Computed values

With HSE03, we obtain for cubic Ir₇Sn in Fm3̄m, #225 a calculated band gap of 0.00 eV.